When Sc8C3N [R-3m] is calculated with r²SCAN+rVV10, the calculated density is 3.33 g/cc, the E_hull (compound itself excluded from the hull) is -1 meV atom⁻¹, the crystal binding energy relative to isolated atoms is 5.96 eV per atom and the total density of states (TDOS) at EF is 0.40 per eV per atom.
We ran r²SCAN on TaGa2 [Cmcm] and found that its shear modulus G is 98 GPa and its Young's modulus (Y) is 241 GPa.